DFT results

Ba3Sr2 in P2_1/m, #11 was studied in r2SCAN meta-GGA, where its first-neighbor distance r(Ba–Sr) equals 4.16 angstrom, its first-neighbor distance r(Ba–Ba) equals 4.27 angstrom and its first-neighbor distance r(Sr–Sr) equals 4.28 angstrom.
Within r2SCAN meta-GGA, tantalum monoboride in Cmcm, #63 is found to have an absorption cross section per unit volume of a small sphere in water from 400 to 700 nm of 15 μm²/μm³ and an absorption cross section per unit volume of a small sphere in water from 700 to 1350 nm of 4.6 μm²/μm³.
Within r2SCAN + SOC, BaGeS2 in P2_1/c, #14 is found to have a valence-band spin splitting Δ_v of 0.00 meV, a VB spin-splitting coefficient α of 0.00 eV Å, a spin splitting Δ_CB of 0.00 meV and a coefficient α of the linear-in-k spin splitting in the conduction band of 0.00 eV Å.
Ba2ScOsO6 in Fm-3m was studied in r2SCAN meta-GGA, where its magnetic moment equals 0.0 μB/atom.
Within r2SCAN + SOC, half-Heusler HfCoBi is found to have a spin-orbit splitting energy Δ_0 of the valence band of 0.076 eV, a valence-band spin splitting Δ_v of 7 meV, a spin splitting Δ_CB of 20 meV and a coefficient α of the linear-in-k spin splitting in the conduction band of 0.25 eV Å.
Mg4RuPtSi2 in P-6m2, #187 was studied in r2SCAN meta-GGA, where its ε″ (interband, 0.5 eV) equals 0.96, its ε″ (interband, 0.75 eV) equals 11, its ε″ (interband, 1 eV) equals 20, its ε″ (interband, 1.25 eV) equals 23, its ε″ (interband, 1.5 eV) equals 18 and its ε″ (interband, 2 eV) equals 10.
PbNpIrO6 in P-31c was studied in r2SCAN shifted to the HSE06 gap, where its ordinary refractive index at 589 nm equals 3.30 and its refractive index n_c at 589 nm equals 2.49.
Within r2SCAN meta-GGA, YIrCu in Imma, #74 is found to have an average Bader charge of Y of 1.62 e, an average Bader charge of Ir of -1.39 e and an average Bader charge of Cu of -0.23 e.
CaAu6Zn4 in P-6m2, #187 was studied in r2SCAN meta-GGA, where its calculated band gap including spin-orbit coupling equals 0.00 eV.
Ca8Cu3In4N5 in Immm, #71 was studied in r2SCAN meta-GGA, where its calculated band gap equals 0.0 eV.
Within r2SCAN+rVV10, gallium bismide in C2/m, #12 is found to have a shear modulus G of 9.9 GPa, an E of 28.0 GPa, a Poisson's coefficient ν of 0.41, a ρ_calc of 8.78 g/cm3, a bulk modulus of 53.2 GPa and a Ranganathan–Ostoja-Starzewski anisotropy index of 9.6.
hilgardite-1A (Ca2B5O9Cl·H2O) in P1 was studied in r2SCAN meta-GGA, where its pressure derivative of the band gap equals 61.3 meV/GPa, its calculated ∂E_g/∂(ln V) equals -5.20 eV, its calculated a_V (lowest direct gap) equals -5.11 eV and its bulk modulus equals 84.9 GPa.
Zr4Co2In4Ga in P2/m, #10 was studied in r2SCAN meta-GGA, where its magnetic moment equals 0.0 μB/atom.
YScP2 in R-3m, #166 was studied in r2SCAN meta-GGA, where its plasma energy ħω_p equals 2.27 eV, its square root of the mean-square Fermi velocity equals 6.76 ×10⁵ m/s, its ρ_0λ product equals 65.4 ×10⁻¹⁶ Ω m², its smallest intraband plasma frequency equals 2.26 eV, its largest principal plasma frequency equals 2.29 eV and its best-axis ρλ equals 64.6 ×10⁻¹⁶ Ω m².
Within r2SCAN+rVV10, TlAg2LaCl6 in R3, #146 is found to have an average Bader charge of Tl of 0.78 e, an average Bader charge of Ag of 0.62 e, an average Bader charge of La of 2.12 e and an average Bader charge of Cl of -0.69 e.
Within HSE06 hybrid DFT, MgSc6Te8 in Fm-3m is found to have a calculated band gap including spin-orbit coupling of 0.00 eV.
Within r2SCAN meta-GGA, FeCu4Al5 in P4/mmm, #123 is found to have a D(E_F) of 0.20 per eV per atom.
AgTe2F11 in Ima2, #46 was studied in r2SCAN meta-GGA, where its average Bader volume of Ag equals 21.9 Å3, its average Bader volume of Te equals 12.0 Å3 and its average Bader volume of F equals 16.0 Å3.
Within r2SCAN meta-GGA, CeIrAl in Pnma, #62 is found to have a volume of 20 A^3/atom.
Nb6PtCu in Pm-3 was studied in r2SCAN meta-GGA, where its plasma energy ħω_p equals 3.37 eV, its square root of the mean-square Fermi velocity equals 2.36 ×10⁵ m/s and its ρ_0λ product equals 11.4 ×10⁻¹⁶ Ω m².
Fr3AmF8 in I4/mmm, #139 was studied in HSE06 hybrid DFT, where its calculated band gap equals 2.3 eV.
Within r2SCAN meta-GGA, Ba2Ag3In4Ga in P-4m2 is found to have an unscreened intraband plasma energy of 4.47 eV, a minimum unscreened ħω_p over polarizations of 3.14 eV, a lowest plasmon excitation energy of 10.12 eV, a Q_LSP (−ε′/ε″) at 633 nm of 0.89, an opaque-surface solar absorptance α_sol of 35 % and a T_vis of a 10 nm film of 38 %.
Within r2SCAN+rVV10, C22H28Cd3N2O14P2 in P-1, #2 is found to have an average Bader volume of N of 8.4 Å3, an average Bader volume of H of 5.5 Å3, an average Bader volume of Cd of 15.2 Å3, an average Bader volume of C of 8.2 Å3, an average Bader volume of P of 3.4 Å3 and an average Bader volume of O of 15.9 Å3.
CaPtAuGe2 in P4/nmm was studied in r2SCAN meta-GGA, where its volume equals 20 A^3/atom.
Within r2SCAN shifted to the HSE06 gap + SOC, Fr2PbI2Cl2 in I4/mmm, #139 is found to have a calculated excess of the optical onset over the energy gap of 0.00 eV, an E_onset (direct absorption, α = 10/μm) of 3.38 eV, an optical absorption coefficient for vertical transitions at a wavelength of 589 nm of 0.00 per μm and a theoretical maximum power conversion efficiency of a 0.5 μm thick solar cell from direct absorption of 17.5 %.
SrY2Si3O10 in P2_1/m, #11 was studied in r2SCAN meta-GGA, where its energy offset between the first and second valence bands equals 0.00 eV.
BaPt2SnSb in P2_1/m, #11 was studied in r2SCAN meta-GGA, where its ε_1 at 633 nm equals -7.5 and its optical dielectric constant (imaginary part, 633 nm) equals 14.
Within r2SCAN+rVV10, CsAcPo2 in R-3m, #166 is found to have a n(Cs 5p) per atom summed over filled states of 6.0, an occupied Cs 5p band center relative to the valence band maximum of -8.40 eV, a n(Ac 6d) per atom summed over filled states of 1.8, an occupied Ac 6d band center relative to the valence band maximum of -1.97 eV, a n(Ac 5f) per atom summed over filled states of 0.4 and an occupied Ac 5f band center relative to the valence band maximum of -1.78 eV.
Within r2SCAN+U+rVV10, NaScCrCl6 in C2/c is found to have a m_e* along b of 25 mₑ and an effective electron mass at 9° to the a* axis of 41 mₑ.
Ag2TaSe4 in P-42m, #111 was studied in r2SCAN+rVV10, where its enthalpy of formation equals -0.4 eV per atom.
Within r2SCAN meta-GGA, Hf2TiB2 in Immm is found to have a perceptual lightness L* of 78, an a* coordinate in CIELAB color space of -5, a color parameter b* of 4 and a chroma in the CIE L*a*b* colour space of 6.
Within r2SCAN meta-GGA, VMoSb4 in Cm, #8 is found to have an incompressibility of 92 GPa.